compound, symmetry, system, method, remark, result
GeSi3, P3m1, "neutral Si-site vacancy (V_Si) (next to 4 Si), 72-atom simulation cell", DFT-LDA, -, calculated highest occupied to lowest unoccupied eigenvalue gap 0.000 eV
Na3SbS4, I-43m, -, GGA-PBE, doubtful: the cell is unstable against strain in DFT, bulk modulus 22 GPa
InAl4Sb5(11-20), R3m, thickness t = 4.5 Å, revPBE, doubtful: it includes the strain energy of another functional's geometry, γ_surf 0.37 J m⁻²
Y4Ga3AlN8, Pm, -, PET-MAD-S 1.6+D3(BJ) (machine-learned potential), -, θD from elastic constants 353.7 K